| compound | symmetry | system | measured | method | remark | result |
|---|---|---|---|---|---|---|
| hexagonal ordered GaSe<sub>0.5</sub>S<sub>0.5</sub> | P-6m2 | (0001) biaxial strain, ε<sub>∥</sub> = -3.6%, ε<sub>⊥</sub> = 0 | - | LDA | - | electron effective mass 0.40 m₀ |
| tetragonal Fe<sub>2</sub>Co<sub>3</sub>Ni<sub>3</sub> | P4mm | - | - | PBEsol | - | magnetic moment 1.49 μ_B/atom |
| Sc3V3Bi2 | Amm2 | at 2 GPa | - | PBEsol | doubtful | DOS within ~0.2 eV of E<sub>F</sub> 1.164 states/eV per atom |
| W4As3Te2I3 | Pm | on the lattice of W4As3Te2Br3 | - | LDA | - | DOS within ~0.4 eV of E<sub>F</sub> 0.482 states/eV per atom |
| monoclinic Cd<sub>3</sub>In<sub>2</sub>SiO<sub>8</sub> | Cm | (100)-plane biaxial strain: +1% | - | PBE | - | unit-cell parameter a 18.00 Å; length of lattice vector b 3.385 Å; c 6.434 Å; theoretical density 6.170 g/cm³; mean NN distance 2.022 Å; shortest In–X distance (X in the first shell) 2.154 Å |
| orthorhombic MnVO<sub>4</sub> | Cmcm | uniaxially strained by -3% along [100] | - | LDA | - | unit-cell parameter a 5.320 Å; length of lattice vector b 8.286 Å; c 5.698 Å; theoretical density 4.492 g/cm³; mean NN distance 1.737 Å; shortest Mn–X distance (X in the first shell) 1.851 Å |
| Mg2Zn5O7 | Cm | - | - | SevenNet-0 (machine-learned potential) | - | G<sub>Hill</sub> 40.04 GPa; modulus of elasticity (Hill average) 108.5 GPa |
| tetragonal PdZrP<sub>2</sub> | P4/nmm | - | - | PBEsol | doubtful: it includes the strain energy of another functional's geometry | ΔE<sub>f</sub> -0.92 eV/atom |
| WC-type MoN | P-6m2 | uniaxially strained by +2% along [1-100] | unstrained MoN (hexagonal, ordered, P63mc): band gap 0 eV (a metal, no gap) | r2SCAN | - | computed band gap E<sub>g</sub> 0.00 eV |
| cubic Mg<sub>3</sub>Cu<sub>3</sub>As<sub>4</sub> | P-43m | (001) biaxial strain, ε<sub>∥</sub> = +3%, ε<sub>⊥</sub> = 0 | - | PET-OMat-S (machine-learned potential) | - | strain energy 14.61 meV atom⁻¹; average of the two in-plane principal stresses (tension taken as positive) 3.608 GPa |
| tetragonal La<sub>4</sub>InSnPb<sub>4</sub> | P4/m | - | - | AM05 | - | DOS within ~0.2 eV of E<sub>F</sub> 0.522 states/eV per atom |
| monoclinic ordered Zr<sub>0.25</sub>Ti<sub>0.75</sub>Si<sub>0.75</sub>Ge<sub>0.25</sub> | Pm | (001)-plane biaxial strain: -2.4% | - | r2SCAN | - | DOS within ~0.2 eV of E<sub>F</sub> 0.290 states/eV per atom; strain energy 16.63 meV atom⁻¹; average of the two in-plane principal stresses (tension taken as positive) -7.024 GPa |